Ag2Rh2S6Ti in C2/m | r²SCAN (remark: elastically unstable) | elastic constant (C46) 7.7 GPa
C2Sc3Se2Zr in P3m1 | r²SCAN | shear modulus 95.2 GPa | Young's modulus 230 GPa | Poisson ratio 0.21 | density 5.17 g/cm³ | hydrostatic bulk modulus 132 GPa | universal anisotropy index 0.01
Am3O3S in R-3 | r²SCAN | volume 19.5 Å³ per atom
Ga2PtSr3 in Pnma | r²SCAN | resistivity times mean free path along worst axis 69.4 ×10⁻¹⁶ Ω m²
O4PuRb2 in I4/mmm | r²SCAN | energy above hull 0.0 meV/atom | cohesive energy 4.76 eV/atom | density 6.13 g/cm³ | formation energy with spin-orbit coupling -2.517 eV/atom
ordered Mg1.5Zn0.5Sn in Ibam | r²SCAN | interband ε2 (0.5 eV) 31 | interband ε2 (0.75 eV) 18 | interband ε2 (1 eV) 12 | interband ε2 (1.25 eV) 9.8 | interband ε2 (1.5 eV) 11 | interband ε2 (2 eV) 46
Mg2CuGa in P21/m | r²SCAN | reflectance (450 nm) 72 % | reflectance (550 nm) 68 % | reflectance (633 nm) 69 % | reflectance (650 nm) 69 %
AgLaSn in P6_3/mmc | r²SCAN | unscreened plasma energy of free electrons 2.02 eV | least unscreened plasma energy over polarisations 1.35 eV | lowest plasmon 11.88 eV | sunlight absorbed by an opaque piece 50 % | daylight through a 10 nm film 31 % | width of hyperbolic range 0.00 eV
Ac2MgNpS6 in P2_1/c | r2SCAN+rVV10 | electrons per atom (filled shells, S 3p) 4.7 | band centre from the valence band top (filled shells, S 3p) -2.10 eV
Heusler Co2FeSi | r²SCAN | shear modulus 124 GPa | Young's modulus 315 GPa | Poisson ratio 0.27 | density 7.63 g/cm³ | hydrostatic bulk modulus 227 GPa | universal anisotropy index 0.51
Ba4Pt3Ga in Pmm2 | r²SCAN | interband ε2 (0.5 eV) 35 | interband ε2 (0.75 eV) 21 | interband ε2 (1 eV) 16 | interband ε2 (1.25 eV) 13 | interband ε2 (1.5 eV) 14 | interband ε2 (2 eV) 14
CoFe2Ni8 in C2/m | r²SCAN | plasma frequency 5.75 eV | rms Fermi velocity 4.10 ×10⁵ m/s | resistivity times mean free path 9.59 ×10⁻¹⁶ Ω m² | lowest plasma frequency 5.58 eV | highest plasma frequency 5.86 eV | resistivity times mean free path along best axis 8.54 ×10⁻¹⁶ Ω m²